First-principles data

Within mBEEF, a neutral vacant Pt site (next to 2 Mg, 8 Pt and 2 Sn) in MgPt<sub>6</sub>Sn (space group P4/mmm, no. 123) (32-atom supercell) is found to have a density of states within about 0.4 eV of the Fermi level of 0.591 states/eV per atom.

C<sub>4</sub>Mo<sub>3</sub>Ta (space group Pm-3m, no. 221) was studied in DFT (PBEsol), where its density of states within about 0.4 eV of the Fermi level equals 0.535 states/eV per atom.

A neutral Ge-on-Rh antisite (5-fold site) in Rh5Ge7 (space group I4mm) (36-atom cell) was studied in MS0, where its density of states within about 0.4 eV of the Fermi level equals 0.350 states/eV per atom.

Within r2SCAN+SOC, neutral Ga on the Al site (next to 4 N) in Al<sub>2</sub>As<sub>3</sub>Ga<sub>6</sub>N<sub>5</sub> (space group P1, no. 1) (32-atom supercell) is found to have a density of states within about 0.4 eV of the Fermi level of 0.043 states/eV per atom.

Bi<sub>2</sub>HfV<sub>3</sub> (space group Cmcm, no. 63) was studied in DFT (PBEsol), where its density of states within about 0.4 eV of the Fermi level equals 0.725 states/eV per atom, its spin polarisation near the Fermi level equals -17.53 % and its largest spin moment on one atom equals 0.532 μB.

Ga<sub>13</sub>Mg<sub>3</sub> (space group Amm2, no. 38) was studied in HSE06 hybrid DFT, where its density of states within about 0.4 eV of the Fermi level equals 0.327 states/eV per atom.

Within r2SCAN meta-GGA, MnV<sub>3</sub>Zr<sub>2</sub> (space group R-3m, no. 166) is found to have a density of states within about 0.4 eV of the Fermi level of 1.039 states/eV per atom.

Within DFT (PBEsol), Fe<sub>2</sub>GeMn (space group I4/mmm, no. 139) is found to have a density of states within about 0.4 eV of the Fermi level of 0.852 states/eV per atom, a spin polarisation near the Fermi level of 79.04 %, a shear modulus (Hill average) of 62.95 GPa, a Young's modulus (Hill average) of 173.9 GPa, a largest spin moment on one atom of 2.521 μB and a Poisson's ratio (Hill average) of 0.381.

Within r2SCAN meta-GGA, substitutional Co on the Ni site in Ni<sub>4</sub>P<sub>4</sub>Ta<sub>5</sub> (space group P-1, no. 2) (site fraction 1/8) is found to have a density of states within about 0.4 eV of the Fermi level of 0.420 states/eV per atom.

Within HSE06 hybrid DFT, Cu<sub>2</sub>LaO<sub>4</sub>S<sub>2</sub>Sb<sub>2</sub> (space group Fmmm, no. 69) is found to have a density of states within about 0.4 eV of the Fermi level of 0.233 states/eV per atom.

Fe substituting for Ir in Zr3IrRhAuZn3 (space group P3) (1 in 6) was studied in r2SCAN meta-GGA, where its density of states within about 0.4 eV of the Fermi level equals 0.598 states/eV per atom.

Substitutional Zn on the Ga site in GaN<sub>2</sub>Zr<sub>3</sub> (space group P6<sub>3</sub>/mmc, no. 194) (site fraction 1/6) was studied in r2SCAN meta-GGA, where its density of states within about 0.4 eV of the Fermi level equals 0.445 states/eV per atom.

Within TASK, D022 Pd<sub>3</sub>Ta is found to have a density of states within about 0.4 eV of the Fermi level of 0.341 states/eV per atom.

Within r2SCAN meta-GGA, MnPd<sub>14</sub>W (space group P4/mmm, no. 123) is found to have a density of states within about 0.4 eV of the Fermi level of 0.962 states/eV per atom, a spin polarisation near the Fermi level of -2.83 % and a largest spin moment on one atom of 4.241 μB.

MoSSe<sub>3</sub>Ta (space group P3m1, no. 156) was studied in DFT-LDA, where its density of states within about 0.4 eV of the Fermi level equals 0.362 states/eV per atom.

PPd<sub>4</sub>Si (space group I4<sub>1</sub>/amd, no. 141) was studied in optB88-vdW, where its density of states within about 0.4 eV of the Fermi level equals 0.561 states/eV per atom.

Within r2SCAN+SOC, Ge<sub>3</sub>Hf<sub>4</sub>Mo (space group C2/c, no. 15) is found to have a density of states within about 0.4 eV of the Fermi level of 0.494 states/eV per atom.

ordered NbTe<sub>0.5</sub>Se<sub>0.5</sub>S (space group Pm, no. 6) was studied in SCAN+rVV10, where its density of states within about 0.4 eV of the Fermi level equals 0.700 states/eV per atom.

Neutral Zr on the Ba site in Ba<sub>2</sub>LaO<sub>6</sub>Zr (space group C2/m, no. 12) (30-atom supercell) was studied in r2SCAN meta-GGA, where its density of states within about 0.4 eV of the Fermi level equals 0.648 states/eV per atom.

Substitutional Ni on the Pt site (site 1 of 2) in Co<sub>5</sub>PdPt<sub>2</sub> (space group R3m, no. 160) (12.5% Ni-doped) was studied in r2SCAN+rVV10, where its density of states within about 0.4 eV of the Fermi level equals 0.876 states/eV per atom, its spin polarisation near the Fermi level equals -66.88 %, its net spin moment of the cell equals 41.7 μB and its largest spin moment on one atom equals 2.102 μB.

Sr substituting for Ca in Ca2RhPt3Si4 (space group C222) (1 in 6) was studied in HSEsol, where its density of states within about 0.4 eV of the Fermi level equals 0.282 states/eV per atom.

Within DFT (PBEsol), CSn<sub>7</sub> (space group P-43m, no. 215) is found to have a density of states within about 0.4 eV of the Fermi level of 0.380 states/eV per atom and an energy of mixing from Sn and C in the Fd-3m structure of 396.5 meV/atom.

Neutral La on the Sc site (next to 12 Al and 4 Sc) in Al<sub>8</sub>LaSc<sub>3</sub> (space group Cm, no. 8) (36-atom supercell) was studied in HSE03+SOC, where its density of states within about 0.4 eV of the Fermi level equals 0.489 states/eV per atom.

SSc<sub>6</sub>Se<sub>5</sub> (space group C2/m, no. 12) was studied in MS-B86bl, where its density of states within about 0.4 eV of the Fermi level equals 0.329 states/eV per atom.

Within SG4, SrAuAg (space group Pnma) (remark: doubtful) is found to have a density of states within about 0.4 eV of the Fermi level of 0.374 states/eV per atom.

A neutral Se vacancy (5-fold site) in Sr3La3ScSe8 (space group R-3m) (30-atom cell) was studied in DFT (PBEsol), where its density of states within about 0.4 eV of the Fermi level equals 0.477 states/eV per atom.

Within SG4, AgCu<sub>2</sub>GaS<sub>4</sub> (space group Pmn2<sub>1</sub>, no. 31) is found to have a density of states within about 0.4 eV of the Fermi level of 0.655 states/eV per atom.

Within HSE06 hybrid DFT, Nb substituting for Ta in A15 Ta3Au (space group Pm-3n) (1 in 24) (remark: doubtful: the average over energy may be far from the value at the Fermi level itself, and can even change the other way) is found to have a density of states within about 0.4 eV of the Fermi level of 0.894 states/eV per atom.

Within optB86b-vdW, substitutional Ta on the Zr site in AgS<sub>4</sub>Zr<sub>2</sub> (space group I4<sub>1</sub>/amd, no. 141) (site fraction 1/8) is found to have a density of states within about 0.4 eV of the Fermi level of 0.370 states/eV per atom.

Within SG4, substitutional Fe on the Pt site in Ga<sub>8</sub>GePt<sub>6</sub> (space group R-3, no. 148) (site fraction 1/12) is found to have a density of states within about 0.4 eV of the Fermi level of 0.263 states/eV per atom.

Substitutional Lu on the Ta site in MAX-phase CGaTa<sub>2</sub> (site fraction 1/16) was studied in DFT (PBEsol), where its density of states within about 0.4 eV of the Fermi level equals 0.344 states/eV per atom.

P substituting for S (site 2 of 2) in Y4GaAsS2 (space group P2/m) (1 in 8) was studied in DFT (PBEsol), where its density of states within about 0.4 eV of the Fermi level equals 0.375 states/eV per atom.